DFT results

| formula | system | functional | remark | average effective coordination number of Y | average bond length d_avg at the Y site [Å] | avg. Y partial charge (Bader) [e] | smallest Y-to-H distance r_min [Å] | average change in bond vectors far from the dopants [Å] |
|---|---|---|---|---|---|---|---|---|
| unsupported 6-cation-layer (100) slab cleaved from ferroelectric o-HfO2 (Pca21) | spontaneous polarization along c, 1×2 cell, bare surfaces, co-doped with 1 Y (on Hf) and 1 H (interstitial) per 51 Å², dopants in the outermost cation plane | r2SCAN+rVV10 | not checked against measurements; the doped film is only metastable | 4.1 | 2.177 | 2.24 | 3.02 | 0.01 |